wurtzite MgTe, uniaxial strain ε = +2% along [1-100] by r2SCAN+rVV10 → m_h* (harmonic average over directions) 0.503 m0, ΔE vs. the undeformed cell 1.516 meV atom⁻¹, uniaxial stress (tension positive) 0.745 GPa